{"compound": "MgAl2O4 spinel", "space_group": "Fd-3m", "method": "TASK", "calculated Eg [eV]": 7.88}